Computed values

1. BiSbSe$_3$ (P2/m, no. 10): LDA (remark: doubtful: it includes the strain energy of another functional's geometry) energy relative to the R3m ordering with 33% unlike pairs -2.141 meV/atom